DFT results

We ran GGA-PBE on Sc4SbAs3Se8Te4 (R3m) (remark: doubtful: it includes the strain energy of another functional's geometry) and found that its ScSbSe$_2$Te–ScAsSe$_2$Te mixing energy (R3m endmembers as reference) is 1.124 meV per atom.